Relaxed structures from a DFT study of Sn on Ga's site at the Ga core of the Frank partial of vacancy type in GaAs (F-43m)

They can include metastable forms and reference structures, such as a clean host or a free molecule. Learned potentials proposed many of the starting structures, and made any amorphous part.

The defect in the dipole's cell (As308Ga307Sn, charge +1), relaxed in r2SCAN:
616
Lattice="21.3215 -21.2769 -1.8854 20.0624 21.2769 1.9412 0 0 16.0337" pbc="T T T"
As 23.969 -11.875 0.05
Ga 26.287 -11.041 0.028
As 26.292 -8.584 0.032
Ga 28.538 -7.616 0.007
As 33.066 -7.455 0.031
Ga 7.88 -6.631 0.041
Ga 35.265 -6.258 0.049
As 28.513 -5.208 0.022
Ga 24.011 -4.546 0.041
As 7.92 -4.164 0.031
Ga 30.555 -3.882 0.034
As 35.276 -3.733 0.049
Ga 10.286 -3.613 -0.033
Ga 3.357 -2.945 0.025
As 24.105 -2.112 0.039
Ga 29.543 -1.699 0.032
Ga 26.367 -1.228 0.022
As 3.497 -0.464 0.042
As 37.707 -0.352 0.048
As 19.103 -18.341 0.091
Ga 21.49 -17.578 0.093
As 21.582 -15.116 0.072
Ga 23.939 -14.337 0.059
Ga 16.946 -14.1 0.077
As 17.003 -11.636 0.07
Ga 19.348 -10.949 0.065
Ga 12.438 -10.401 0.077
As 19.381 -8.499 0.062
As 12.449 -7.946 0.089
Ga 21.703 -7.755 0.052
Ga 14.819 -7.389 0.059
As 21.711 -5.31 0.053
As 14.851 -4.958 0.06
Ga 17.197 -4.329 0.066
Ga 37.63 -2.846 0.053
As 17.249 -1.911 0.088
Ga 19.563 -1.177 0.068
Ga 12.708 -0.595 0.094
Ga 14.957 2.113 0.216
As 12.602 1.736 0.87
Ga 9.471 7.568 1.786
As 7.359 6.184 1.938
As 14.086 7.651 1.923
As 9.53 10.027 1.875
As 23.254 10.873 1.864
As 16.283 11.022 1.943
Ga 11.678 11.334 1.911
Ga 18.571 11.881 1.92
Ga 20.946 15.14 1.921
Ga 27.459 -14.29 2.035
As 27.473 -11.788 2.04
Ga 29.684 -10.623 2.014
As 29.761 -8.16 2.031
Ga 25.152 -7.768 2.039
Ga 31.89 -6.783 2.04
As 25.153 -5.317 2.041
Ga 27.411 -4.388 2.026
As 31.888 -4.274 2.04
As 4.516 -3.81 2.032
Ga 6.911 -3.151 2.034
Ga 34.05 -2.932 2.047
As 27.73 -1.957 2.03
Ga 22.998 -1.253 2.048
As 7.179 -0.643 2.023
As 34.064 -0.306 2.04
Ga 4.816 0.322 2.021
Ga 31.872 0.994 2.03
As 22.991 1.176 2.044
Ga 25.299 1.947 2.032
As 4.969 2.821 2.01
As 32.156 3.476 2.021
Ga 7.377 3.609 2.017
Ga 34.54 4.032 2.023
As 25.305 4.355 2.021
As 18.534 4.518 2.042
Ga 27.65 4.922 2.019
Ga 20.823 5.286 2.024
As 34.652 6.519 2.012
As 27.73 7.358 2.003
As 20.84 7.733 1.984
Ga 30.11 7.864 2.007
Ga 23.165 8.419 1.988
Ga 16.328 8.577 1.957
As 30.13 10.322 1.997
Ga 25.587 11.619 1.979
As 25.57 14.062 1.971
As 18.622 14.331 1.952
As 21.04 17.588 1.952
As 22.679 -18.404 2.102
Ga 17.935 -17.489 2.094
As 25.117 -15.147 2.067
As 18.062 -15.011 2.08
Ga 20.423 -14.277 2.077
As 20.48 -11.814 2.068
As 13.55 -11.335 2.071
Ga 22.816 -11.045 2.056
Ga 15.903 -10.715 2.073
As 22.843 -8.588 2.053
As 15.925 -8.265 2.074
As 8.964 -7.563 2.055
Ga 18.273 -7.623 2.067
Ga 11.317 -6.959 2.064
As 18.298 -5.187 2.071
As 11.328 -4.477 2.07
Ga 20.611 -4.456 2.06
Ga 13.738 -4.114 2.066
As 20.691 -2.019 2.061
As 13.71 -1.72 2.075
Ga 16.088 -1.079 2.08
Ga 38.946 0.458 2.051
As 16.257 1.313 2.092
Ga 18.523 2.086 2.061
Ga 13.991 5.257 2.126
As 11.569 4.743 2.536
As 12.745 1.496 3.385
As 10.847 6.881 3.662
Ga 12.892 8.277 3.905
As 12.884 10.71 3.923
As 15.139 14.252 3.943
As 17.496 17.604 3.948
As 19.966 20.883 3.949
Ga 26.275 -11.041 4.045
As 26.283 -8.581 4.046
As 12.452 -7.935 4.045
Ga 28.514 -7.583 4.027
As 33.071 -7.468 4.042
As 28.5 -5.185 4.037
Ga 24.015 -4.548 4.049
Ga 30.553 -3.878 4.041
As 35.276 -3.734 4.049
Ga 3.357 -2.948 4.034
Ga 29.542 -1.697 4.022
Ga 26.37 -1.233 4.044
As 3.502 -0.469 4.001
Ga 1.16 0.402 3.997
As 30.535 0.499 4.039
Ga 35.355 0.517 4.036
As 26.401 1.148 4.045
Ga 21.862 2.01 4.049
Ga 15.04 2.104 4.027
As 8.555 2.616 4.046
As 35.615 3.048 4.032
Ga 3.749 3.654 3.996
As 28.738 4.117 4.043
As 21.915 4.447 4.036
Ga 31.126 4.479 4.037
Ga 24.224 5.175 4.042
Ga 17.424 5.329 4.046
As 31.213 6.938 4.017
Ga 33.578 7.482 4.019
As 24.283 7.611 4.001
As 17.419 7.765 3.986
Ga 26.625 8.268 3.987
Ga 19.721 8.525 3.998
As 26.655 10.705 3.986
As 19.612 10.988 3.975
Ga 29.034 11.255 3.999
Ga 15.117 11.776 3.952
Sn 22.076 11.8 3.985
As 22.123 14.403 3.973
Ga 24.527 15.003 3.984
Ga 17.45 15.139 3.956
Ga 19.861 18.41 3.957
As 19.105 -18.341 4.102
Ga 21.492 -17.581 4.107
As 21.58 -15.119 4.085
Ga 23.936 -14.341 4.074
Ga 16.945 -14.106 4.082
As 23.961 -11.877 4.063
As 17.003 -11.641 4.075
Ga 19.349 -10.95 4.072
Ga 12.444 -10.389 4.06
As 19.382 -8.501 4.069
Ga 21.705 -7.757 4.059
Ga 14.818 -7.369 4.084
Ga 7.873 -6.627 4.06
Ga 35.266 -6.26 4.059
As 21.714 -5.312 4.061
As 14.842 -4.933 4.094
Ga 17.193 -4.326 4.076
As 7.905 -4.157 4.064
Ga 37.63 -2.845 4.064
As 24.106 -2.114 4.053
As 17.249 -1.908 4.066
Ga 19.562 -1.171 4.056
Ga 12.712 -0.789 4.134
As 37.706 -0.351 4.054
Ga 8.252 0.116 4.15
As 19.563 1.261 4.091
As 15.164 4.497 4.087
Ga 10.276 -3.638 4.177
Ga 11.029 3.089 4.251
As 10.355 -1.22 4.817
Ga 28.614 1.826 4.8
Ga 9.556 7.327 5.787
As 9.595 9.876 5.832
As 7.347 6.147 5.901
As 13.987 7.521 5.939
Ga 11.678 11.312 5.926
Ga 27.493 -14.311 6.048
As 27.488 -11.805 6.036
Ga 29.713 -10.667 5.957
As 29.773 -8.189 6.003
Ga 31.887 -6.781 6.038
Ga 27.41 -4.38 6.046
As 31.887 -4.268 6.046
As 4.471 -3.842 6.044
As 27.748 -1.952 6.045
As 34.124 -0.336 6.049
Ga 4.668 0.343 6.032
Ga 31.932 0.873 6.039
Ga 25.225 1.906 6.04
As 4.952 2.823 6
As 32.153 3.413 6.03
Ga 7.377 3.601 6.018
Ga 34.526 4.023 6.034
As 25.346 4.337 6.03
Ga 27.675 5.058 6.025
Ga 20.806 5.274 6.044
As 34.65 6.511 6.026
As 27.716 7.457 6.014
As 20.852 7.723 6.007
Ga 30.114 7.884 6.015
Ga 23.173 8.418 6.013
Ga 16.24 8.509 5.986
As 30.138 10.338 6.008
As 16.258 10.975 5.967
Ga 25.592 11.599 6.006
Ga 18.549 11.858 6.019
As 25.57 14.048 5.997
As 18.613 14.315 5.966
Ga 20.938 15.131 6.017
As 21.038 17.582 5.968
As 22.691 -18.402 6.115
Ga 17.933 -17.487 6.102
As 25.136 -15.148 6.075
As 18.059 -15.009 6.09
Ga 20.419 -14.276 6.086
As 20.478 -11.813 6.077
As 13.54 -11.314 6.078
Ga 22.812 -11.043 6.067
Ga 15.901 -10.728 6.079
As 22.841 -8.585 6.064
As 15.927 -8.284 6.076
Ga 25.149 -7.763 6.051
As 8.978 -7.57 6.063
Ga 18.271 -7.628 6.075
Ga 11.365 -7.088 6.077
As 25.153 -5.313 6.054
As 18.294 -5.194 6.077
As 11.414 -4.661 6.084
Ga 20.607 -4.462 6.065
Ga 13.751 -4.011 6.101
Ga 6.842 -3.16 6.066
Ga 34.065 -2.948 6.055
As 20.664 -2.028 6.067
As 13.859 -1.567 6.142
Ga 22.975 -1.263 6.055
Ga 16.209 -1.036 6.088
As 6.926 -0.633 6.084
Ga 38.954 0.458 6.06
As 22.946 1.165 6.051
As 16.057 1.366 6.134
Ga 18.389 2.102 6.08
As 18.505 4.529 6.071
Ga 13.896 5.071 6.075
As 23.254 10.872 6.11
As 12.107 3.429 6.386
As 10.385 -1.185 7.343
Ga 28.615 1.829 7.273
As 10.702 6.861 7.843
Ga 12.825 8.199 7.938
As 12.864 10.661 7.937
Ga 26.287 -11.041 8.045
As 26.292 -8.584 8.049
Ga 28.538 -7.616 8.024
As 33.065 -7.455 8.049
As 28.513 -5.208 8.038
As 7.918 -4.166 8.049
Ga 10.284 -3.614 7.986
Ga 3.352 -2.948 8.05
Ga 29.543 -1.699 8.047
Ga 26.367 -1.228 8.039
Ga 8.337 0.21 7.964
Ga 1.159 0.404 8.037
As 30.533 0.5 8.038
As 26.402 1.153 8.034
As 8.586 2.822 8.046
As 35.615 3.046 8.039
Ga 3.769 3.654 8.005
As 28.737 4.124 8.013
As 21.924 4.444 8.043
Ga 31.126 4.481 8.018
Ga 24.23 5.174 8.021
As 31.213 6.94 8.018
Ga 33.574 7.497 8.024
As 24.279 7.606 8.028
As 17.441 7.775 7.984
Ga 26.619 8.269 8.035
Ga 19.732 8.574 8.001
As 26.656 10.704 8.026
As 19.739 11.025 7.99
Ga 29.029 11.251 8.015
Ga 15.092 11.759 7.965
Ga 22.049 11.811 8.043
As 15.134 14.245 7.953
As 22.113 14.258 7.989
Ga 24.466 14.97 7.995
Ga 17.448 15.137 7.973
As 17.498 17.606 7.957
Ga 19.868 18.417 7.974
As 19.99 20.889 7.959
As 19.104 -18.34 8.108
Ga 21.49 -17.577 8.11
As 21.582 -15.116 8.089
Ga 23.939 -14.337 8.076
Ga 16.947 -14.1 8.094
As 23.969 -11.875 8.066
As 17.003 -11.636 8.087
Ga 19.349 -10.949 8.081
Ga 12.439 -10.401 8.095
As 19.381 -8.499 8.079
As 12.45 -7.946 8.107
Ga 21.703 -7.755 8.069
Ga 14.819 -7.389 8.076
Ga 7.872 -6.634 8.061
Ga 35.265 -6.258 8.07
As 21.711 -5.31 8.07
As 14.851 -4.958 8.078
Ga 24.011 -4.546 8.058
Ga 17.197 -4.329 8.083
Ga 30.555 -3.882 8.051
As 35.275 -3.733 8.067
Ga 37.631 -2.846 8.074
As 24.105 -2.112 8.056
As 17.249 -1.911 8.106
Ga 19.563 -1.177 8.085
Ga 12.707 -0.595 8.112
As 3.496 -0.467 8.059
As 37.706 -0.352 8.066
Ga 35.355 0.516 8.061
As 19.569 1.255 8.054
Ga 21.866 2.008 8.057
As 15.11 4.518 8.118
Ga 17.384 5.342 8.081
Ga 14.957 2.113 8.233
Ga 10.729 4.354 8.161
As 12.602 1.736 8.887
Ga 9.47 7.567 9.803
As 14.089 7.652 9.941
As 9.528 10.026 9.893
Ga 11.676 11.333 9.93
Ga 29.682 -10.623 10.031
As 29.76 -8.16 10.048
Ga 27.412 -4.389 10.043
As 4.506 -3.829 10.049
As 27.73 -1.957 10.046
As 7.174 -0.65 10.04
Ga 4.815 0.321 10.038
Ga 31.872 0.994 10.046
As 4.969 2.821 10.027
As 32.156 3.477 10.038
Ga 7.376 3.608 10.035
Ga 34.54 4.032 10.04
As 25.306 4.353 10.044
Ga 27.65 4.924 10.037
Ga 20.824 5.296 10.044
As 7.358 6.183 9.955
As 34.652 6.519 10.029
As 27.729 7.359 10.024
As 20.843 7.738 10.012
Ga 30.108 7.865 10.025
Ga 23.156 8.474 10.018
Ga 16.331 8.582 9.982
As 30.132 10.322 10.019
As 23.193 10.92 10.014
As 16.299 11.024 9.967
Ga 25.532 11.612 10.01
Ga 18.598 11.871 9.989
As 25.566 14.058 9.997
As 18.632 14.325 9.973
Ga 20.967 15.116 9.991
As 21.042 17.572 9.977
As 22.679 -18.403 10.118
Ga 17.935 -17.488 10.11
As 25.117 -15.147 10.083
As 18.062 -15.011 10.097
Ga 20.423 -14.277 10.094
Ga 27.458 -14.29 10.051
As 20.48 -11.814 10.084
As 27.472 -11.789 10.056
As 13.553 -11.335 10.087
Ga 22.816 -11.045 10.073
Ga 15.905 -10.715 10.09
As 22.843 -8.588 10.07
As 15.926 -8.265 10.091
Ga 25.152 -7.768 10.056
As 8.962 -7.563 10.072
Ga 18.273 -7.623 10.084
Ga 11.314 -6.96 10.081
Ga 31.889 -6.783 10.056
As 25.153 -5.317 10.058
As 18.298 -5.187 10.088
As 11.328 -4.477 10.086
Ga 20.612 -4.456 10.077
As 31.887 -4.273 10.057
Ga 13.738 -4.114 10.083
Ga 6.897 -3.161 10.051
Ga 34.049 -2.932 10.064
As 20.691 -2.019 10.079
As 13.71 -1.719 10.091
Ga 22.998 -1.253 10.065
Ga 16.088 -1.078 10.098
As 34.063 -0.305 10.057
Ga 38.947 0.459 10.068
As 22.991 1.175 10.062
As 16.258 1.314 10.109
Ga 25.299 1.946 10.05
Ga 18.524 2.089 10.079
As 18.537 4.52 10.061
Ga 13.993 5.258 10.144
As 11.57 4.744 10.553
As 12.747 1.497 11.402
As 10.847 6.881 11.679
Ga 12.892 8.278 11.922
As 12.885 10.711 11.94
Ga 28.513 -7.583 12.044
Ga 3.353 -2.952 12.043
Ga 29.542 -1.697 12.038
As 3.501 -0.471 12.017
Ga 1.161 0.403 12.011
Ga 15.043 2.109 12.044
As 35.615 3.048 12.048
Ga 3.749 3.654 12.012
As 31.214 6.938 12.034
Ga 33.578 7.482 12.036
As 24.275 7.619 12.018
As 17.435 7.777 12.003
Ga 26.614 8.276 12.004
Ga 19.729 8.584 12.015
As 26.647 10.711 12.003
As 19.744 11.034 11.992
Ga 29.023 11.255 12.017
Ga 15.12 11.773 11.968
Ga 22.067 11.804 12
As 15.142 14.251 11.96
As 22.119 14.259 11.989
Ga 24.473 14.977 12
Ga 17.456 15.135 11.973
As 17.498 17.602 11.965
Ga 19.865 18.408 11.974
As 19.966 20.882 11.965
As 19.105 -18.341 12.118
Ga 21.492 -17.581 12.123
As 21.58 -15.119 12.102
Ga 23.936 -14.341 12.091
Ga 16.945 -14.106 12.099
As 23.961 -11.877 12.08
As 17.003 -11.641 12.092
Ga 19.349 -10.95 12.089
Ga 26.274 -11.041 12.062
Ga 12.445 -10.389 12.075
As 26.283 -8.581 12.063
As 19.383 -8.501 12.086
As 12.452 -7.935 12.061
Ga 21.705 -7.757 12.076
As 33.07 -7.468 12.058
Ga 14.818 -7.369 12.101
Ga 7.864 -6.63 12.075
Ga 35.266 -6.26 12.072
As 21.714 -5.312 12.078
As 28.499 -5.185 12.055
As 14.842 -4.933 12.11
Ga 24.015 -4.549 12.065
Ga 17.193 -4.326 12.093
As 7.903 -4.159 12.079
Ga 30.553 -3.879 12.058
As 35.275 -3.734 12.065
Ga 37.63 -2.844 12.077
As 24.106 -2.115 12.07
As 17.249 -1.907 12.083
Ga 19.562 -1.17 12.073
Ga 26.37 -1.235 12.061
As 37.705 -0.35 12.069
As 30.535 0.499 12.056
Ga 35.355 0.518 12.053
As 26.402 1.146 12.062
As 19.563 1.261 12.108
Ga 21.862 2.013 12.066
As 8.555 2.614 12.062
As 28.738 4.117 12.06
As 21.915 4.449 12.054
As 15.17 4.502 12.104
Ga 31.126 4.479 12.054
Ga 24.221 5.186 12.059
Ga 17.43 5.343 12.062
Ga 10.273 -3.639 12.192
Ga 12.712 -0.788 12.15
Ga 8.25 0.114 12.164
Ga 11.029 3.089 12.267
As 10.355 -1.221 12.832
Ga 28.615 1.826 12.816
Ga 9.556 7.326 13.803
As 9.594 9.875 13.848
As 7.347 6.147 13.917
Ga 11.677 11.311 13.94
Ga 29.713 -10.667 13.974
As 29.773 -8.189 14.021
Ga 4.668 0.343 14.046
As 4.952 2.823 14.016
As 32.153 3.413 14.047
Ga 7.377 3.601 14.034
As 25.347 4.335 14.041
Ga 27.674 5.059 14.041
As 34.65 6.511 14.043
As 13.99 7.522 13.954
As 27.715 7.458 14.026
As 20.856 7.73 14.012
Ga 30.112 7.884 14.031
Ga 16.243 8.514 13.994
Ga 23.165 8.475 14.015
As 30.14 10.338 14.02
As 23.194 10.92 13.992
As 16.274 10.978 13.977
Ga 25.538 11.593 14.009
Ga 18.577 11.848 13.983
As 25.565 14.044 14.004
As 18.622 14.309 13.978
Ga 20.96 15.107 13.98
As 21.04 17.566 13.977
As 22.69 -18.403 14.131
Ga 17.933 -17.488 14.119
As 25.136 -15.148 14.092
As 18.059 -15.009 14.107
Ga 20.419 -14.276 14.103
Ga 27.493 -14.311 14.064
As 20.478 -11.813 14.094
As 27.488 -11.805 14.053
As 13.54 -11.314 14.094
Ga 22.812 -11.043 14.084
Ga 15.902 -10.729 14.096
As 22.841 -8.585 14.081
As 15.927 -8.284 14.093
Ga 25.149 -7.763 14.069
As 8.978 -7.57 14.075
Ga 18.271 -7.628 14.091
Ga 11.366 -7.088 14.093
Ga 31.887 -6.781 14.054
As 25.153 -5.313 14.071
As 18.294 -5.194 14.093
As 11.414 -4.661 14.1
Ga 20.607 -4.462 14.082
Ga 27.41 -4.38 14.063
As 31.887 -4.268 14.063
Ga 13.751 -4.01 14.117
As 4.471 -3.842 14.056
Ga 6.842 -3.16 14.08
Ga 34.065 -2.948 14.07
As 20.663 -2.028 14.084
As 27.748 -1.952 14.062
Ga 22.975 -1.264 14.072
Ga 16.209 -1.035 14.104
As 6.926 -0.633 14.101
As 34.125 -0.336 14.065
Ga 38.954 0.458 14.075
Ga 31.933 0.873 14.057
As 22.946 1.164 14.067
Ga 25.225 1.905 14.055
Ga 18.389 2.104 14.096
Ga 34.526 4.023 14.051
As 18.507 4.532 14.086
Ga 13.897 5.073 14.089
Ga 20.807 5.285 14.058
As 13.859 -1.567 14.158
As 16.058 1.367 14.15
As 12.109 3.43 14.401
Ga 28.615 1.828 15.29
As 10.386 -1.184 15.357
As 10.703 6.861 15.859
As 12.864 10.661 15.949
Ga 8.34 0.213 15.978
Ga 3.769 3.654 16.021
As 28.737 4.124 16.028
Ga 31.126 4.481 16.035
Ga 24.23 5.174 16.027
As 31.213 6.94 16.034
Ga 33.574 7.497 16.04
As 24.279 7.607 16.015
As 17.442 7.775 15.996
Ga 12.825 8.199 15.95
Ga 26.619 8.269 16.048
Ga 19.733 8.575 16
As 26.656 10.704 16.015
As 19.74 11.026 15.987
Ga 29.029 11.251 16.021
Ga 15.092 11.759 15.964
Ga 22.05 11.811 15.955
As 15.134 14.245 15.966
As 22.113 14.259 15.988
Ga 24.465 14.97 15.996
Ga 17.448 15.137 15.97
As 17.498 17.606 15.97
Ga 19.868 18.417 15.972
As 19.99 20.889 15.971
Ga 1.158 0.403 16.051
As 30.533 0.5 16.055
Ga 35.356 0.515 16.078
As 26.402 1.153 16.05
As 19.569 1.255 16.069
Ga 21.866 2.008 16.072
As 8.586 2.824 16.062
As 35.615 3.045 16.056
As 21.923 4.444 16.055
As 15.11 4.518 16.133
Ga 17.385 5.343 16.094
Ga 10.731 4.354 16.176
